Q: What does HSE06 give for TlAlPAs (space group P3m1)?
A: The calculated E_gap is 0.3 eV.